First-principles data

bare silicon (001) surface with a 2×1 reconstruction, band of the scissor of GeH2 bonded to two Ge (mixed with the scissor of GeH2 bonded to Ge; one mode per cell) at the reacting site after the step Ge2H6(g) → Ge2H5* + H* (at the two atoms of one dimer (bare Si and bare Ge)), 2.4 nm² supercell | PBEsol (remark: not checked against measurements; the product may have lower forms) | infrared intensity (per cell, field normal to the surface): 40 km/mol
Q³ α-cristobalite SiO2(101) surface (4.9 SiOH nm⁻²), band of the symmetric Si-C stretch of CH3 bonded to Si (mixed with the symmetric Si-O stretch of O bonded to two Si; one mode per cell) at the reacting site before the step O-SiMe3* + GaMe3 → O-GaMe2* + SiMe4 (earlier: SiMe3(NMe2) binds at O-H and loses NMe2 as HNMe2), 1.6 nm² supercell | rev-vdW-DF2 (remark: not checked against measurements; less sure, as it couples to atoms that were held) | infrared intensity (per cell, field normal to the surface): 4.5 km/mol
bare Ir(111), band of the bend of IrH bonded to 9 Ir and Si (the higher in wavenumber of 2 such; one mode per cell) at the reacting site after the step SiH3* → SiH2* + H* (earlier: SiH4 dissociates at its bond to H), 1.0 nm² cell | r2SCAN+rVV10 (remark: not checked against measurements; one H had left the Si atom beforehand, which the equation doesn't show; the product may have lower forms) | infrared intensity (per cell, field normal to the surface): 0.5 km/mol
(0001) surface of β-Si3N4 bearing 6.0 NH2 and 6.0 NH per square nanometer, band of the rock of NH2 bonded to Si (one mode per cell) at the reacting site before the step N-MoCl4* + NH3 → N-MoCl3(NH2)* + HCl (earlier: MoCl5 binds at N-H and loses Cl as HCl; one surface proton had also moved), 1.5 nm² supercell | PBEsol (remark: not checked against measurements) | infrared intensity (per cell, field normal to the surface): 5.1 km/mol
hydroxylated m-HfO2(001) with 7.6 bridging OH/nm², band of the Mo-O stretch of O bonded to Mo (one mode per cell) at the reacting site before the step O-H* + O-MoO2Cl* → (O)2MoO2* + HCl (earlier: MoO2Cl2 binds at O-H and loses Cl as HCl), 1.1 nm² supercell | PBEsol (remark: not checked against measurements) | infrared intensity (per cell, field normal to the surface): 72 km/mol
pristine Mo(110) slab, band of the N-C stretch of CH3 bonded to N (mixed with the N-C stretch of CH2 bonded to two Mo and N; one mode per cell) at the reacting site after the step NMe2* → MeN=CH2* + H* (earlier: NMe2 is adsorbed alone), 1.1 nm² supercell | r2SCAN+rVV10 (remark: not checked against measurements; the product may have lower forms) | infrared intensity (per cell, field normal to the surface): 6.7 km/mol
pristine Ru(0001) slab, band of the W-F stretch of F bonded to Ru and W (mixed with the skeletal bend at W bonded to five F and three Ru; the lower in wavenumber of 2 such; one mode per cell) at the reacting site after the step WF6 → WF5* + F*, 1.0 nm² supercell | PBEsol (remark: not checked against measurements; the product may have lower forms) | infrared intensity (per cell, field normal to the surface): 0.0 km/mol
amorphous Al2O3 slab bearing 7.2 OH per square nanometer of surface, band of the O-H stretch of hydrogen-bonded OH bonded to two Al (the lower in wavenumber of 2 such; one mode per cell) at the reacting site after the step O-H* + HfCl4 → O-HfCl3* + HCl, 1.1 nm² supercell | PBEsol (remark: not checked against measurements; one small patch, and a learned potential made the glass; other bonds also changed, which the equation doesn't show; the product may have lower forms; rough, from few k-points) | infrared intensity (per cell, summed over both in-plane directions): 2900 km/mol